[r2SCAN+U] AgCuNiF6 in P-31c, T = 300 K: lattice heat conductivity = 2.7 W m-1 K-1, lattice contribution to thermal conductivity in the isotopically pure limit = 2.7 W m-1 K-1, lattice thermal conductivity at a grain size of 100 nm = 2.3 W m-1 K-1, lattice thermal diffusivity αL = 0.96 mm²/s, isochoric heat capacity Cv = 2.81 MJ/(m³ K), heat-capacity-weighted anharmonic linewidth-to-frequency ratio in percent = 3.0
[DFT-r2SCAN] SiGe(100) contacted by NbN: interface energy per unit area = 1.14 J m-2
[r2SCAN with spin–orbit coupling] TiCoIrIn in F-43m: μ_orb of Co (spins ∥ c) = 0.039 Bohr magnetons, μ_orb of Ir (spins ∥ c) = 0.030 Bohr magnetons, Co orbital moment for magnetization along the a axis = 0.040 Bohr magnetons, Ir orbital moment for magnetization along the a axis = 0.013 Bohr magnetons
[DFT-r2SCAN] Ca3Ge in Cmcm: magnetic moment = 0.00 μB/atom
[r2SCAN+rVV10] IrBr2F2 in Cmmm: total DOS at the Fermi energy calculated with SOC = 0.32 per eV per atom
[r2SCAN with spin–orbit coupling] NbVPd4 in C2/m: V orbital moment for magnetization along [0.63 0 1] = -0.006 Bohr magnetons, m_orb(V) for M ∥ b = 0.006 Bohr magnetons
[r2SCAN with HSE06 band edges] Bi6HfO8(PO4)2 in C2, iron incorporated on the hafnium sublattice (Fe_Hf) (remark: further charges may be stable): double acceptor level (1-/2-) below Ec = 0.74 eV
[r2SCAN with spin–orbit coupling] Rb3Mn2Cl7 in I4/mmm: μ_orb of Mn (spins ∥ c) = 0.005 Bohr magnetons, orbital moment μL of Mn with magnetisation parallel to [1 −1 0] = 0.005 Bohr magnetons
[r2SCAN+U shifted to the HSE06 gap] CrTi5(PO4)6 in P1: direct contribution to the absorption coefficient at 589 nm = 9.8 per μm
[r2SCANh] CePt2 in Fd-3m: spin moment per Ce atom = 1.01 Bohr magnetons
[HSE06 with spin–orbit coupling] Hf2TlC in P63/mmc: Sa (undoped, 600 K) = 6 μV/K
[DFT-r2SCAN] SrAuGa2Al in Imm2: absolute value of eQV_zz/h at the gold nucleus = 126 MHz, highest NQR transition frequency for Au = 62.9 MHz
[DFT-r2SCAN] NiFeO3 in R3: Curie temp. = 438 K, spin-wave stiffness coefficient = 555 meV Å²
[DFT-r2SCAN] Y2Ti2GeSi in P4mm: absolute value of eQV_zz/h at the germanium nucleus = 9.30 MHz, highest NQR transition frequency for Ge = 1.55 MHz, zz component of the Si electric-field-gradient tensor in its principal axis system = 0.60 ×10²¹ V/m², EFG asymmetry (Si) = 0.00
[r2SCAN+rVV10 and r2SCAN] Ag2In2Te3S in C2: polaron mass for holes = 0.32 m_e
[r2SCAN+U+rVV10] MoOF3 in Cm: root mean square displacement (RMSD) of Mo along the crystallographic a axis at 298 K = 0.061 Å, root-mean-square displacement of molybdenum atoms along b at 298 K = 0.089 Å, rms displacement of Mo along c at 298 K = 0.062 Å, root mean square displacement (RMSD) of O along the crystallographic a axis at 298 K = 0.086 Å, root-mean-square displacement of oxygen atoms along b at 298 K = 0.113 Å, rms displacement of O along c at 298 K = 0.081 Å
[DFT-r2SCAN] BaAl2SiS6 in P1: single-axis rms displacement u_rms (Ba, 0 K) = 0.049 Å, single-axis rms displacement u_rms (Al, 0 K) = 0.052 Å, single-axis rms displacement u_rms (Si, 0 K) = 0.049 Å, single-axis rms displacement u_rms (S, 0 K) = 0.055 Å
[r2SCAN+U+rVV10] FeCl6 in P-1: calculated Eg = 0.28 eV
[DFT-r2SCAN] Hf2AuAl2 in P4/mbm, Au-197 Moessbauer spectrometry: nuclear quadrupole splitting of Au = -0.30 mm/s, zz component of the Au electric-field-gradient tensor in its principal axis system = -2.86 ×10²¹ V/m², EFG asymmetry (Au) = 0.00
[DFT-r2SCAN] amorphous Bi48Ta35Pb17 oxide (remark: a learned potential made the glass): static dielectric constant = 27.534
[DFT-r2SCAN] Ti3IrGa2 in C2/c, Ir-193 Moessbauer spectrometry: nuclear quadrupole splitting of Ir = -0.78 mm/s, zz component of the Ir electric-field-gradient tensor in its principal axis system = -4.96 ×10²¹ V/m², EFG asymmetry (Ir) = 0.34
[r2SCAN with HSE06 band edges] CaMg3GeN4 in Cm, aluminum incorporated on the germanium sublattice (Al_Ge), in equilibrium with the host's decomposition products: E_form (EF at midgap) = 0.32 eV
[r2SCAN+rVV10] Sr2MgIr in R3m: absolute value of eQV_zz/h at the iridium nucleus = 130 MHz, highest NQR transition frequency for Ir = 65.2 MHz
[r2SCAN with spin–orbit coupling] FeNiP in P4/nmm: μ_orb of Fe (spins ∥ c) = 0.044 Bohr magnetons, Fe orbital moment for magnetization along the a axis = 0.035 Bohr magnetons
[DFT-r2SCAN] Sr4Zr3TiO12 in P-1, at 300 K: a-axis lattice thermal conductivity = 2.1 W m-1 K-1, lattice thermal conductivity κl in the b direction = 2.0 W m-1 K-1, κL along c = 2.2 W m-1 K-1
[DFT-r2SCAN] SrPtSn2Si in I4mm: zz component of the Pt electric-field-gradient tensor in its principal axis system = -12.0 ×10²¹ V/m², EFG asymmetry (Pt) = 0.00
[r2SCAN shifted to the HSE06 gap] CaIrAsO6 in P-31c: optical constant n at 589 nm = 1.31
[DFT-HSE06] ordered InAs0.5P0.5 in I-42d, arsenic vacancy (V_As) (remark: further charges may be stable): transition level (3+/1+) above Ev = 0.14 eV, transition level (3+/1+) below Ec = 0.77 eV, transition level (1+/1-) above Ev = 0.88 eV, transition level (1+/1-) below Ec = 0.03 eV
[DFT-r2SCAN] La2Mn2C3 in C2/m: Neel temperature = 271 K, mean-field ordering temperature = 492 K, paramagnetic Curie–Weiss temperature = 90 K, magnon bandwidth W = 277 meV, largest spin-wave velocity = 48 km/s, slowest magnon speed = 18 km/s
[HSE06 with spin–orbit coupling] Ca2Ni3O8 in C2/m, n-type conduction: peak thermoelectric power factor per relaxation time at 300 K = 19 ×10¹⁰ W/(m K² s), peak thermoelectric power factor per relaxation time at 600 K = 33 ×10¹⁰ W/(m K² s), peak thermoelectric power factor per relaxation time at 900 K = 40 ×10¹⁰ W/(m K² s)
[DFT-r2SCAN] Y2MgMnC in P4/mmm (remark: With all its spins parallel, the crystal lies 181 meV per spin above this order in r2SCAN, which is far more than in the model. So its spins don't follow the model, and none of these values can be relied on): mean spins by Hirshfeld partitioning (Mn) = 3.37 μB
[r2SCAN with HSE06 band edges] Ruddlesden-Popper SrLa2Al2O7, vanadium incorporated on the aluminum sublattice: double donor level (2+/1+) above Ev = 2.17 eV, double donor level (2+/1+) below Ec = 2.20 eV, donor level (1+/0) above Ev = 2.92 eV, donor level (1+/0) below Ec = 1.45 eV